Calculated properties

Compound; Symmetry; Case; Functional; Remark; Result
gaseous cyclo[C(CO)CHCHCHCH]; -; 10 Pa diluted in 100 Pa N₂; unimolecular rate theory on ωB97M-V//PBE0-D3(BJ); "this method missed its lab check on main-group rates; faster routes may be missing; the fastest channel needs a change of spin, so may be far slower"; "log10 of an upper bound on the total one-step unimolecular decomposition rate in s⁻¹ (100 °C) -23.2; log10 of an upper bound on the total one-step unimolecular decomposition rate in s⁻¹ (200 °C) -14.4; log10 of an upper bound on the total one-step unimolecular decomposition rate in s⁻¹ (300 °C) -8.6; log10 of an upper bound on the total one-step unimolecular decomposition rate in s⁻¹ (400 °C) -4.7; temperature at which an upper bound on the total one-step unimolecular decomposition rate reaches 0.01 s⁻¹ 490 °C"
gaseous Mn(tmeda)(C4H14NSi2)2 (C4H14NSi2 has SMILES C[SiH](C)[N-][SiH](C)C); -; from the crystal, s.g. P21/c, 4 f.u./primitive cell; r2SCAN on an unrelaxed geometry taken from a crystal; -; "energy of the S = 3/2 state relative to the S = 5/2 state 170 kJ/mol; energy of the S = 1/2 state relative to the S = 5/2 state 229 kJ/mol"
protonolysis reaction Ta(CH₃)₃Cl₂ + CH₃C(O)OH → Ta(CH₃C(O)O)(CH₃)₃Cl + HCl in the gas phase; -; -; ωB97M-V//ωB97X-D3(BJ); this method missed its lab check on transition metals' reaction enthalpies; "reaction enthalpy at 298 K 2.2 kJ/mol; Gibbs energy of reaction at 100 °C and 1 bar 15.3 kJ/mol; Gibbs energy of reaction at 200 °C and 1 bar 18.1 kJ/mol; Gibbs energy of reaction at 300 °C and 1 bar 20.6 kJ/mol; Gibbs energy of reaction at 400 °C and 1 bar 22.9 kJ/mol"
bare Ni(111) surface; -; ordered monolayer of the alcohol C4H10O (R-OH → RO* + ½ H2, R = butyl), areal density 5.5 nm⁻², 2-molecule supercell; rev-vdW-DF2; not checked against measurements; "reaction energy per molecule (from the uncoated surface and the gas, negative if favourable) -0.70 eV; reaction energy per area (from the uncoated surface and the gas, negative if favourable) -3.8 eV/nm²; work function of the uncoated surface 5.37 eV"
RuCl₂(CO)₃* → RuCl(CO)₃* + Cl* step on Al-terminated RuAl(100) at a CH₃CH(CH₂)CH₃ precoverage of 1.9 nm⁻²; -; supercell area of 1.07 nm²; harmonic transition-state theory on rev-vdW-DF2; "this method missed its lab check on clean surfaces' barriers; no saddle was found on the path; may be too fast, as any rise to the separated fragments isn't counted"; log10 of the reaction probability per collision from the gas (300 °C, if the layer doesn't block it) 0.0
Ge(110) covered by 1 ML H (one per top Ge atom); -; etch step Br2(g) → Br (held as an anion, near the surface but with no covalent bond to it) + Br (on the site's own Ge and its neighbour Ge), with the surface's Ge-Ge (the named bond) parted (the first reaction of Br2 near the Ge-Ge chain bond of (*Ge)(*GeH)2GeBr), 1.36 nm² supercell; rev-vdW-DF2//r2SCAN+rVV10; not checked against measurements; "adsorption energy before reaction (negative if bound) -0.41 eV; reaction energy (from the separated reactants to the product) 0.19 eV"
crystalline CuCl; F-43m; etch reaction CuCl(s) + NMe3(g) → CuCl(NMe3)(g); rev-vdW-DF2//r2SCAN+rVV10; only r2SCAN+rVV10 has a lab check's verdict; overall reaction energy per atom removed 0.28 eV
low quartz (SiO₂); -; substitutional Mg impurity at the Si site adjacent to a H interstitial (Mg_{Si}–Hᵢ), lowest-energy configuration for each charge state; DD-r2SCAN; "the supercell may bias an open shell's anisotropy; not checked against measurements"; "lowest principal value of the elastic dipole (positive if it expands the crystal) (charge 0) 0.8 eV; middle principal value of the elastic dipole (positive if it expands the crystal) (charge 0) 4.2 eV; highest principal value of the elastic dipole (positive if it expands the crystal) (charge 0) 10.7 eV"
hydroxylated monoclinic HfO2(-111), with 2.3 terminal OH and 2.3 bridging OH per nm²; -; reaction O-H* + Si3H8 → O-SiH2(SiH3)* + SiH4 (first ligand exchange), 1.31 nm² cell; transition-state theory on HSE06-D3(BJ)//r2SCAN+rVV10; r2SCAN+rVV10 missed its lab check on barriers; "log10 of the rate of crossing the barrier in s⁻¹ (from the gas at 1 Torr, per free site, 200 °C) 1.4; log10 of the rate of crossing the barrier in s⁻¹ (from the gas at 1 Torr, per free site, 300 °C) 1.1; log10 of the rate of crossing the barrier in s⁻¹ (from the gas at 1 Torr, per free site, 400 °C) 1.0; log10 of the rate constant of crossing the barrier in s⁻¹ (from the adsorbed state, 100 °C) 1.4; log10 of the rate constant of crossing the barrier in s⁻¹ (from the adsorbed state, 200 °C) 3.8; log10 of the rate constant of crossing the barrier in s⁻¹ (from the adsorbed state, 300 °C) 5.3"
hydroxylated β-Ga2O3(010), with 5.8 terminal OH and 5.8 bridging OH per nm²; -; adsorbed product of the step OH* + H2O2 → OOH* + H2O, coverage 0.73 per nm²; r2SCAN on r2SCAN+rVV10 geometries; the product may have lower forms; shift of the vacuum level by the adsorbate (relative to the adsorbate-free surface) 0.02 eV
4H-SiC(0001) fully terminated by OH on the top-layer Si atoms, one per atom; -; reaction O-H* + AlMe3 → O-AlMe2* + CH4 (first ligand exchange), cell area 0.98 nm²; transition-state theory on RPBE//r2SCAN+rVV10; "r2SCAN+rVV10 missed its lab check on barriers; a lower path may exist; on the hexagonally stacked one of this polytype's two terraces"; "log10 of the rate of crossing the barrier in s⁻¹ (from the gas at 1 Torr, per free site, 100 °C) -13.2; log10 of the rate of crossing the barrier in s⁻¹ (from the gas at 1 Torr, per free site, 200 °C) -10.7; log10 of the rate of crossing the barrier in s⁻¹ (from the gas at 1 Torr, per free site, 300 °C) -9.0; log10 of the rate of crossing the barrier in s⁻¹ (from the gas at 1 Torr, per free site, 400 °C) -7.9"
parallel bilayer of GaSe-type InS sliding from AbbA BccB to AbbA CaaC stacking; -; stacking order: bottom → top, anions: uppercase; DFT-LDA; not checked against measurements; "2D elastic constant C11 of one layer 65.2 N/m; 2D elastic constant C12 of one layer 19.6 N/m"